- SrPbZrTiO6 (space group I-4): r2SCAN ΔH_f -3.1 eV atom⁻¹
- ZrSnSe4 (space group P2/m), sheet, 1 layer: PBE+D3(BJ) mean NN distance 2.697 angstrom, vertical distance between the top and bottom atoms 3.222 angstrom, unit-cell parameter a 3.738 angstrom, lattice constant b 6.684 angstrom
- HfPtSe2Te2 (space group Pm), ultrathin sheet, 1L: PBE+D3(BJ) ΔH_f -0.5 eV atom⁻¹
- W2Si3C5 (space group P3m1), N substituting for C (site 5 of 5), 6.67% N: PBEsol (remark: doubtful: the cells may differ in a second way, such as a distortion that only some of them made, so their differences needn't come from the stated change) mean density of states in a window of roughly ±0.4 eV centred on E_F 0.336 states/eV per atom
- (1 1 0) body-centered cubic molybdenum surface, 4.5 Å slab: PBE surface formation energy 2.7 J/m^2 [measured: Mo (Im-3m): mean surface energy 1.96 J/m² (solid at melting point)]
- (0 0 1) NaLiV2O6 surface (space group C2/c), 8.0 Å slab: PBEsol mean NN distance 1.789 angstrom, film thickness measured between the outermost atomic centers 7.000 angstrom, minimum distance between any two atoms 1.628 angstrom
- (0 1 0) TiSnO4 surface (space group Cmmm), 13.4 Å slab: MACE-MPA-0 (machine-learned potential) surface formation energy 0.7 J/m^2
- In4GaSc3N8 (space group P3m1), neutral In-on-Sc antisite (site 2 of 3), 48-atom cell, from the pure elements: PBEsol ΔE_f 3.7 eV
- (0 1 0) Ta2NbC3 surface (space group Immm), 9.0 Å slab: LDA E_vac − E_F 4.0 eV
- calcium magnesium silicide (CaMgSi), (11-20) thin film, thickness ≈ 9 Å, indices referred to the ordered cell, Sc substituted for the outermost Mg: PBE mean density of states in a window of roughly ±0.2 eV centred on E_F 0.939 states/eV per atom
- hexagonal antiperovskite Ba3NSb (space group P63/mmc), (11-20) surface, 15.2 Å film: RPBE VBM depth below vacuum 1.3 eV
- zinc-blende InSb (space group F-43m), (110) surface, 13.9 Å film: revTPSS VBM depth below vacuum 4.5 eV [measured: ionisation energy 4.77 eV (single crystal, (110) face, 300 K, p-type, 5e14 cm-3, photoelectric emission)]
- silicon(IV) oxide (SiO2) (space group P6_322): HSEsol theoretical largest E_g near the Fermi energy 7.297 eV, theoretical electronic gap between occupied and empty levels 7.297 eV [measured: SiO2 (amorphous, fused silica): band gap 9.0 eV (298 K)]
- GeBiSbSe4 (space group R3m), neutral Bi vacancy, 28-atom cell: rev-vdW-DF2 average nearest-neighbor outward relaxation at the defect site -0.004 angstrom, greatest distance moved by any host atom 0.176 angstrom
- (1 0 1) MoCo surface (space group P4/mmm), 12.8 Å slab: PBEsol E_vac − E_F 5.1 eV
- (1 0 0) SrCaTi2O6 surface (space group I-42m), 8.1 Å slab: PBEsol CBM depth below vacuum 3.7 eV
- NaCl-type caesium hydride, Rb_Cs defect, 1 in every 27 substituted: LDA theoretical largest E_g near the Fermi energy 1.956 eV, theoretical electronic gap between occupied and empty levels 1.956 eV [measured: CsH (Fm-3m): band gap 4.4 eV (at zero pressure)]
- In2Al5Ga3N10 (space group Pm): PBEsol (remark: doubtful) hole effective mass m_h* harmonically averaged over directions 0.664 m0
- TaNbN2 (space group P-6m2), (11-20) surface, 7.4 Å film: PBEsol E_vac − E_F 4.1 eV
- Al7GaTe4Se4 (space group R3m): PBE+D4 (remark: doubtful: it includes the strain energy of another functional's geometry) alloy formation enthalpy from the R3m parent compounds Al2TeSe and Ga2TeSe 3.462 meV atom⁻¹
- HfTiN2BrCl (space group Pm): PBE+D3(BJ) (remark: doubtful) hole effective mass m_h* harmonically averaged over directions 0.452 m0
- Li2NbBiO6 (space group R-3), (11-20) surface, 7.9 Å film: PBE0@PBE theoretical minimum direct energy gap 3.116 eV
- titanium (Ti), (11-20) thin film, ~7 Å thick, outermost Ti replaced by Ta: PBEsol E_vac − E_F 3.9 eV
- (1 1 0) half-Heusler ScAuSn surface (space group F-43m), 6.8 Å slab: vdW-DF-C09 (remark: doubtful: it includes the strain energy of another functional's geometry) surface formation energy 1.7 J/m^2